When F(ads) as an atomic adsorbate on Al-terminated Al3Ti(110) is calculated with detailed balance with unit sticking on r2SCAN+rVV10//rev-vdW-DF2 (remark: the same calculation in rev-vdW-DF2 missed its lab check on binding energies), the log10 k_des (s⁻¹) at 200 °C is -40.9, the log10 k_des (s⁻¹) at 300 °C is -31.2 and the log10 k_des (s⁻¹) at 400 °C is -24.4. We ran transition-state theory on r2SCAN+rVV10 on the reaction AlMe2(OiPr) → AlMe(OiPr)* + Me* (AlMe2(OiPr) = isopropoxodimethylaluminium) at a full inhibitor layer of acetylacetone (enol) (bound by Hacac → C5H7O2* + ½ H2; 2.5 per nm²) on clean (0001) surface of ruthenium (lateral cell area 1.57 nm², under 10 Pa of gas) (remark: not checked against measurements; the inhibitors move aside, over an unknown barrier; the product can fall back, so it assumes a further step that takes 1 s; with estimated vibrations) and found that its log10 of the site-normalized net reaction rate in s⁻¹ at 150 °C, with competing channels neglected is -7.4, its log10 of the site-normalized net reaction rate in s⁻¹ at 250 °C, with competing channels neglected is -6.5 and its log10 of the site-normalized net reaction rate in s⁻¹ at 350 °C, with competing channels neglected is -7.8. When the W/B/W sandwich with bcc (110) leads and an B coverage of 3.5 atoms/nm² (sequence from the lowest layer up, close-packed atomic rows parallel to each other) is calculated with r2SCAN + Landauer transport (remark: this method missed its lab check on sharp joins of pure metals; an idealized interface), the area-normalized resistance is 0.476 fΩ m², the mean reflection coefficient for electrons is 27.6 % and the area-normalised Landauer conductance, G/A is 0.5794 ×10¹⁵ S/m². When the gas-phase reaction RuOF4 → RuF4 + O is calculated with a collision-limit estimate on CCSD(T)//PBE0-D3(BJ) with Lindemann falloff (remark: not checked against measurements; the products need a change of spin), the log10 of the upper limit to the rate constant in s⁻¹ at 300 °C in 100 Pa of N2 is -12.7.